Relaxed structures from a DFT study of AlH2(CH3) adsorbed on Al-terminated D023-ZrAl3(110)

They can include metastable forms and reference structures, such as a clean host or a free molecule. Learned potentials proposed many of the starting structures, and made any amorphous part.

A slab (Al67CH5Zr18), relaxed in rev-vdW-DF2 with the first 48 atoms held:
91
Lattice="12.1265 0 0 -0.2084 12.1247 0 0 0 25" pbc="T T F"
Al 6.063 0 6
Al 0.993 1.01 6
Al 8.05 2.021 6
Al 2.979 3.031 6
Al 10.036 4.042 6
Al 4.966 5.052 6
Al -0.104 6.062 6
Al 6.952 7.073 6
Al 1.882 8.083 6
Al 8.938 9.094 6
Al 3.869 10.104 6
Al 10.925 11.114 6
Al 3.529 0.505 7.417
Zr 10.662 1.439 7.417
Zr 5.437 2.602 7.417
Al 0.444 3.537 7.417
Al 7.502 4.546 7.417
Zr 2.508 5.481 7.417
Zr 9.41 6.644 7.417
Al 4.416 7.579 7.417
Al 11.474 8.588 7.417
Zr 6.481 9.523 7.417
Zr 1.256 10.685 7.417
Al 8.389 11.62 7.417
Al 6.063 0 8.834
Al 0.993 1.01 8.834
Al 8.05 2.021 8.834
Al 2.979 3.031 8.834
Al 10.036 4.042 8.834
Al 4.966 5.052 8.834
Al -0.104 6.062 8.834
Al 6.952 7.073 8.834
Al 1.882 8.083 8.834
Al 8.938 9.094 8.834
Al 3.869 10.104 8.834
Al 10.925 11.114 8.834
Zr 3.451 0.581 10.25
Al 10.584 1.516 10.25
Al 5.515 2.525 10.25
Zr 0.522 3.46 10.25
Zr 7.423 4.623 10.25
Al 2.43 5.558 10.25
Al 9.488 6.567 10.25
Zr 4.495 7.502 10.25
Zr 11.396 8.665 10.25
Al 6.403 9.599 10.25
Al 1.334 10.608 10.25
Zr 8.467 11.543 10.25
Al 6.063 0 11.609
Al 8.052 2.024 11.575
Al 10.039 4.045 11.582
Al 12.019 6.06 11.583
Al 1.879 8.081 11.575
Al 3.868 10.105 11.609
Al 1.012 1.02 11.721
Al 2.97 3.013 11.721
Al 4.978 5.065 11.716
Al 6.937 7.061 11.712
Al 8.95 9.109 11.712
Al 10.912 11.102 11.716
Zr 10.668 1.452 13.045
Zr 5.454 2.606 13.046
Zr 2.496 5.475 13.045
Zr 6.462 9.541 13.037
Zr 1.253 10.668 13.046
Zr 9.402 6.651 13.06
Al 3.522 0.512 13.41
Al 0.52 3.462 13.437
Al 7.435 4.619 13.415
Al 4.449 7.529 13.363
Al 11.4 8.653 13.415
Al 8.439 11.588 13.363
Al 8.076 2.06 14.218
Al 10.045 4.05 14.234
Al 12.014 6.053 14.234
Al 1.843 8.056 14.218
Al 6.125 0.082 14.359
Al 3.787 10.041 14.359
Al 1.031 1 14.541
Al 2.991 2.994 14.541
Al 4.969 5.073 14.539
Al 6.935 7.084 14.533
Al 8.927 9.111 14.532
Al 10.904 11.111 14.539
Al 5.997 9.997 15.878
H 4.206 10.026 16.039
H 5.939 11.787 16.039
C 6.607 9.387 17.651
H 6.402 8.312 17.782
H 7.693 9.536 17.765
H 6.098 9.934 18.459

A slab (Al67CH5Zr18), relaxed in rev-vdW-DF2 with the first 48 atoms held:
91
Lattice="12.1265 0 0 -0.2084 12.1247 0 0 0 25" pbc="T T F"
Al 6.063 0 6
Al 0.993 1.01 6
Al 8.05 2.021 6
Al 2.979 3.031 6
Al 10.036 4.042 6
Al 4.966 5.052 6
Al -0.104 6.062 6
Al 6.952 7.073 6
Al 1.882 8.083 6
Al 8.938 9.094 6
Al 3.869 10.104 6
Al 10.925 11.114 6
Al 3.529 0.505 7.417
Zr 10.662 1.439 7.417
Zr 5.437 2.602 7.417
Al 0.444 3.537 7.417
Al 7.502 4.546 7.417
Zr 2.508 5.481 7.417
Zr 9.41 6.644 7.417
Al 4.416 7.579 7.417
Al 11.474 8.588 7.417
Zr 6.481 9.523 7.417
Zr 1.256 10.685 7.417
Al 8.389 11.62 7.417
Al 6.063 0 8.834
Al 0.993 1.01 8.834
Al 8.05 2.021 8.834
Al 2.979 3.031 8.834
Al 10.036 4.042 8.834
Al 4.966 5.052 8.834
Al -0.104 6.062 8.834
Al 6.952 7.073 8.834
Al 1.882 8.083 8.834
Al 8.938 9.094 8.834
Al 3.869 10.104 8.834
Al 10.925 11.114 8.834
Zr 3.451 0.581 10.25
Al 10.584 1.516 10.25
Al 5.515 2.525 10.25
Zr 0.522 3.46 10.25
Zr 7.423 4.623 10.25
Al 2.43 5.558 10.25
Al 9.488 6.567 10.25
Zr 4.495 7.502 10.25
Zr 11.396 8.665 10.25
Al 6.403 9.599 10.25
Al 1.334 10.608 10.25
Zr 8.467 11.543 10.25
Al 6.066 0.002 11.585
Al 8.048 2.018 11.585
Al 10.04 4.042 11.588
Al -0.101 6.064 11.573
Al 1.881 8.08 11.573
Al 3.869 10.1 11.588
Al 0.993 1.008 11.699
Al 2.966 3.02 11.711
Al 4.977 5.065 11.711
Al 6.955 7.073 11.699
Al 8.958 9.111 11.724
Al 10.908 11.094 11.724
Zr 10.642 1.443 13.043
Zr 9.433 6.633 13.048
Zr 6.477 9.543 13.043
Zr 1.267 10.662 13.048
Zr 5.434 2.605 13.059
Zr 2.51 5.479 13.063
Al 3.471 0.545 13.415
Al 0.529 3.443 13.39
Al 7.46 4.604 13.415
Al 4.512 7.495 13.39
Al 11.422 8.639 13.431
Al 8.452 11.559 13.41
Al 6.063 0.011 14.24
Al 8.039 2.021 14.24
Al 10.049 4.034 14.239
Al -0.097 6.035 14.214
Al 1.91 8.077 14.214
Al 3.877 10.091 14.239
Al 0.975 0.983 14.489
Al 6.979 7.091 14.489
Al 8.955 9.109 14.543
Al 10.91 11.098 14.543
Al 3.005 2.967 14.626
Al 5.031 5.029 14.625
Al 2.757 5.237 15.981
H 2.804 3.453 16.282
H 4.542 5.223 16.281
H 0.85 5.863 17.591
C 1.937 6.043 17.579
H 2.091 7.135 17.588
H 2.362 5.63 18.506

A slab (Al67CH5Zr18), relaxed in rev-vdW-DF2 with the first 48 atoms held:
91
Lattice="12.1265 0 0 -0.2084 12.1247 0 0 0 25" pbc="T T F"
Al 6.063 0 6
Al 0.993 1.01 6
Al 8.05 2.021 6
Al 2.979 3.031 6
Al 10.036 4.042 6
Al 4.966 5.052 6
Al -0.104 6.062 6
Al 6.952 7.073 6
Al 1.882 8.083 6
Al 8.938 9.094 6
Al 3.869 10.104 6
Al 10.925 11.114 6
Al 3.529 0.505 7.417
Zr 10.662 1.439 7.417
Zr 5.437 2.602 7.417
Al 0.444 3.537 7.417
Al 7.502 4.546 7.417
Zr 2.508 5.481 7.417
Zr 9.41 6.644 7.417
Al 4.416 7.579 7.417
Al 11.474 8.588 7.417
Zr 6.481 9.523 7.417
Zr 1.256 10.685 7.417
Al 8.389 11.62 7.417
Al 6.063 0 8.834
Al 0.993 1.01 8.834
Al 8.05 2.021 8.834
Al 2.979 3.031 8.834
Al 10.036 4.042 8.834
Al 4.966 5.052 8.834
Al -0.104 6.062 8.834
Al 6.952 7.073 8.834
Al 1.882 8.083 8.834
Al 8.938 9.094 8.834
Al 3.869 10.104 8.834
Al 10.925 11.114 8.834
Zr 3.451 0.581 10.25
Al 10.584 1.516 10.25
Al 5.515 2.525 10.25
Zr 0.522 3.46 10.25
Zr 7.423 4.623 10.25
Al 2.43 5.558 10.25
Al 9.488 6.567 10.25
Zr 4.495 7.502 10.25
Zr 11.396 8.665 10.25
Al 6.403 9.599 10.25
Al 1.334 10.608 10.25
Zr 8.467 11.543 10.25
Al 8.046 2.024 11.572
Al 10.037 4.048 11.585
Al 12.016 6.058 11.587
Al 1.882 8.082 11.587
Al 3.865 10.103 11.563
Al 5.859 12.121 11.624
Al 1.015 1.029 11.723
Al 2.974 3.011 11.727
Al 4.977 5.055 11.717
Al 6.944 7.052 11.709
Al 8.95 9.109 11.716
Al 10.926 11.117 11.691
Zr 10.661 1.463 13.037
Zr 2.489 5.48 13.045
Zr 6.449 9.513 13.007
Zr 5.459 2.583 13.063
Zr 9.4 6.657 13.085
Zr 1.265 10.676 13.054
Al 8.437 11.565 13.305
Al 0.512 3.474 13.42
Al 7.44 4.605 13.406
Al 4.47 7.487 13.365
Al 3.501 0.539 13.459
Al 11.398 8.67 13.462
Al 8.073 2.048 14.217
Al 10.043 4.061 14.237
Al 12.02 6.067 14.244
Al 1.883 8.073 14.237
Al 3.865 10.058 14.196
Al 6.128 0.005 14.4
Al 1.01 1.025 14.545
Al 2.978 3.012 14.546
Al 4.969 5.049 14.532
Al 6.939 7.06 14.512
Al 10.92 11.155 14.481
Al 8.893 9.123 14.665
Al 6.584 9.912 15.872
H 6.367 11.692 16.047
H 8.377 9.694 16.229
C 5.735 9.217 17.513
H 4.643 9.365 17.486
H 5.919 8.137 17.631
H 6.122 9.727 18.408

A slab (Al67CH5Zr18), relaxed in rev-vdW-DF2 with the first 48 atoms held:
91
Lattice="12.1265 0 0 -0.2084 12.1247 0 0 0 25" pbc="T T F"
Al 6.063 0 6
Al 0.993 1.01 6
Al 8.05 2.021 6
Al 2.979 3.031 6
Al 10.036 4.042 6
Al 4.966 5.052 6
Al -0.104 6.062 6
Al 6.952 7.073 6
Al 1.882 8.083 6
Al 8.938 9.094 6
Al 3.869 10.104 6
Al 10.925 11.114 6
Al 3.529 0.505 7.417
Zr 10.662 1.439 7.417
Zr 5.437 2.602 7.417
Al 0.444 3.537 7.417
Al 7.502 4.546 7.417
Zr 2.508 5.481 7.417
Zr 9.41 6.644 7.417
Al 4.416 7.579 7.417
Al 11.474 8.588 7.417
Zr 6.481 9.523 7.417
Zr 1.256 10.685 7.417
Al 8.389 11.62 7.417
Al 6.063 0 8.834
Al 0.993 1.01 8.834
Al 8.05 2.021 8.834
Al 2.979 3.031 8.834
Al 10.036 4.042 8.834
Al 4.966 5.052 8.834
Al -0.104 6.062 8.834
Al 6.952 7.073 8.834
Al 1.882 8.083 8.834
Al 8.938 9.094 8.834
Al 3.869 10.104 8.834
Al 10.925 11.114 8.834
Zr 3.451 0.581 10.25
Al 10.584 1.516 10.25
Al 5.515 2.525 10.25
Zr 0.522 3.46 10.25
Zr 7.423 4.623 10.25
Al 2.43 5.558 10.25
Al 9.488 6.567 10.25
Zr 4.495 7.502 10.25
Zr 11.396 8.665 10.25
Al 6.403 9.599 10.25
Al 1.334 10.608 10.25
Zr 8.467 11.543 10.25
Al 6.066 0.001 11.584
Al 8.051 2.018 11.581
Al 10.026 4.043 11.583
Al -0.105 6.072 11.583
Al 1.885 8.082 11.581
Al 3.867 10.101 11.584
Al 0.995 1.007 11.701
Al 2.983 3.029 11.701
Al 4.984 5.072 11.721
Al 6.94 7.061 11.722
Al 8.95 9.106 11.722
Al 10.905 11.096 11.721
Zr 10.636 1.441 13.041
Zr 5.453 2.6 13.046
Zr 2.506 5.507 13.041
Zr 9.423 6.631 13.045
Zr 6.467 9.537 13.044
Zr 1.258 10.67 13.046
Al 3.429 0.603 13.437
Al 0.552 3.43 13.357
Al 7.442 4.613 13.406
Al 4.474 7.534 13.399
Al 11.407 8.646 13.406
Al 8.435 11.564 13.399
Al 6.05 0.001 14.234
Al 8.046 2.026 14.229
Al 10.042 4.043 14.226
Al -0.105 6.056 14.226
Al 1.877 8.087 14.229
Al 3.868 10.117 14.234
Al 5.001 5.108 14.53
Al 6.945 7.072 14.533
Al 8.94 9.101 14.533
Al 10.87 11.078 14.53
Al 0.918 0.835 14.616
Al 3.155 3.109 14.615
Al 0.932 3.062 16.024
H 0.961 1.327 16.284
H 2.667 3.055 16.283
H 11.055 3.798 17.458
C 0.014 3.974 17.493
H 0.187 5.06 17.459
H 0.395 3.593 18.453

A slab (Al67CH5Zr18), relaxed in rev-vdW-DF2 with the first 48 atoms held:
91
Lattice="12.1265 0 0 -0.2084 12.1247 0 0 0 25" pbc="T T F"
Al 6.063 0 6
Al 0.993 1.01 6
Al 8.05 2.021 6
Al 2.979 3.031 6
Al 10.036 4.042 6
Al 4.966 5.052 6
Al -0.104 6.062 6
Al 6.952 7.073 6
Al 1.882 8.083 6
Al 8.938 9.094 6
Al 3.869 10.104 6
Al 10.925 11.114 6
Al 3.529 0.505 7.417
Zr 10.662 1.439 7.417
Zr 5.437 2.602 7.417
Al 0.444 3.537 7.417
Al 7.502 4.546 7.417
Zr 2.508 5.481 7.417
Zr 9.41 6.644 7.417
Al 4.416 7.579 7.417
Al 11.474 8.588 7.417
Zr 6.481 9.523 7.417
Zr 1.256 10.685 7.417
Al 8.389 11.62 7.417
Al 6.063 0 8.834
Al 0.993 1.01 8.834
Al 8.05 2.021 8.834
Al 2.979 3.031 8.834
Al 10.036 4.042 8.834
Al 4.966 5.052 8.834
Al -0.104 6.062 8.834
Al 6.952 7.073 8.834
Al 1.882 8.083 8.834
Al 8.938 9.094 8.834
Al 3.869 10.104 8.834
Al 10.925 11.114 8.834
Zr 3.451 0.581 10.25
Al 10.584 1.516 10.25
Al 5.515 2.525 10.25
Zr 0.522 3.46 10.25
Zr 7.423 4.623 10.25
Al 2.43 5.558 10.25
Al 9.488 6.567 10.25
Zr 4.495 7.502 10.25
Zr 11.396 8.665 10.25
Al 6.403 9.599 10.25
Al 1.334 10.608 10.25
Zr 8.467 11.543 10.25
Al 6.056 0.001 11.586
Al 8.062 2.017 11.586
Al 10.021 4.034 11.571
Al -0.101 6.043 11.589
Al 1.886 8.08 11.591
Al 3.865 10.1 11.589
Al 1.008 1.032 11.738
Al 2.968 3.022 11.719
Al 4.976 5.069 11.721
Al 6.929 7.06 11.716
Al 8.938 9.087 11.694
Al 10.916 11.111 11.71
Zr 5.45 2.599 13.046
Zr 2.507 5.502 13.049
Zr 9.414 6.616 13.03
Zr 6.46 9.535 13.054
Zr 1.25 10.694 13.077
Zr 10.663 1.447 13.159
Al 3.533 0.541 13.314
Al 0.527 3.506 13.328
Al 7.423 4.639 13.412
Al 4.477 7.524 13.401
Al 11.425 8.583 13.351
Al 8.474 11.501 13.375
Al 7.972 2.087 14.212
Al 10.037 4.098 14.213
Al 6.071 0.006 14.252
Al -0.095 6.061 14.25
Al 1.888 8.083 14.253
Al 3.855 10.103 14.252
Al 2.967 3.01 14.544
Al 6.935 7.073 14.546
Al 8.936 9.036 14.489
Al 1.152 0.974 14.564
Al 4.96 5.069 14.551
Al 11.004 10.909 14.636
H 11.375 1.512 15.063
Al 9.854 0.794 15.783
H 10.581 11.451 16.209
C 9.231 1.283 17.581
H 8.661 2.223 17.592
H 8.588 0.488 17.99
H 10.096 1.391 18.255
